Computed values

optB88-vdW//rev-vdW-DF2 run on adsorbed hydrogen atom on a ruthenium (0001) surface already bearing 1.9 acetylacetonate groups per square nanometer, 1.59 nm² cell, acac: acetylacetonate (remark: the same calculation in rev-vdW-DF2 missed its lab check on clean surfaces; the clean surface's cell may differ in width) finished: ΔΔE_ads vs. clean surface (positive = weaker binding) = 0.03 eV
rev-vdW-DF2 run on atomic O adsorbed on Mo(110) precovered with 2.9 (CH3)3CN per nm², 1.75 nm² cell (remark: this method missed its lab check on clean surfaces; the clean surface's cell may differ in width) finished: ΔΔE_ads vs. clean surface (positive = weaker binding) = -0.09 eV
r2SCAN+rVV10//rev-vdW-DF2 run on O₂ on O/Rh(111) at an O precoverage of 9.9 atoms/nm², slab area 1.01 × 10⁻¹⁴ cm² per cell (remark: the same calculation in rev-vdW-DF2 missed its lab check on clean surfaces; the layer rearranges into a higher form than its reference, and a lower one may exist; an adsorbed state may be short-lived; the search may have missed a lower arrangement of the layer; the slab's lower magnetic state isn't used) finished: ΔΔE_ads vs. clean surface (positive = weaker binding) = 1.41 eV
rev-vdW-DF2 run on MoO₂Br₂_ad on the Si termination of tetragonal MoSi₂(112) already bearing O adatoms at an areal density of 12.1 nm⁻², slab area 1.24 × 10⁻¹⁴ cm² per cell (remark: this method missed its lab check on clean surfaces; the surface itself rearranges; the layer rearranges into a higher form than its reference, and a lower one may exist; it may split as it lands; an adsorbed state may be short-lived; the layer has a lower arrangement that the search missed; may include a further rebuilding of the surface; it binds differently on the clean surface) finished: ΔΔE_ads vs. clean surface (positive = weaker binding) = 1.48 eV
optB88-vdW//rev-vdW-DF2 run on Cp adsorbed on Al/Ni-terminated NiAl(110) precovered with 2.4 Ni(Cp) per nm², slab area 1.64 × 10⁻¹⁴ cm² per cell (remark: the same calculation in rev-vdW-DF2 missed its lab check on clean surfaces; the clean surface's cell may differ in width) finished: ΔΔE_ads vs. clean surface (positive = weaker binding) = 0.47 eV
r2SCAN+rVV10//rev-vdW-DF2 run on hydrogen adatom on hydrogen-precovered iridium (211) (5.5 × 10¹⁴ preadsorbed atoms/cm²), slab area 1.82 × 10⁻¹⁴ cm² per cell (remark: the same calculation in rev-vdW-DF2 missed its lab check on clean surfaces; the clean surface's cell may differ in width) finished: ΔΔE_ads vs. clean surface (positive = weaker binding) = 0.33 eV